Simulation summary

Calculations on an O atom (bonded to 3 Ga at 1.86 to 1.90 Å) (the higher in coupling of 2 such) in amorphous Ga-Zn-O with Ga:Zn = 2:1 (non-defective cell, melt-quench realization 6) with HSE06 on r2SCAN geometries (remark: such values missed their lab check; a learned potential made the glass) yield a ¹⁷O quadrupole coupling C_Q (eQV_zz/h) of 6.51 MHz.

Calculations on an O atom (neighbours Ga at 1.87 Å (which has 4 O), Zn at 1.99 Å (4 O), Zn at 2.02 Å (4 O), Zn at 2.26 Å (3 O); 3.45 Å from the defect) at an O vacancy (charge 0; the missing O was bonded to 4 Zn; nearest metals Zn at 1.6 Å, Zn at 1.8 Å, Zn at 1.8 Å, Zn at 2.9 Å and Zn at 3.1 Å) in amorphous indium gallium zinc oxide with an atomic ratio of In:Ga:Zn = 1:3:6 with HSE06 on r2SCAN geometries (remark: such values missed their lab check; a learned potential made the glass; the sign means little, as η is near 1) yield a ¹⁷O quadrupole coupling C_Q (eQV_zz/h) of 1.75 MHz and an electric field gradient asymmetry parameter of 0.92.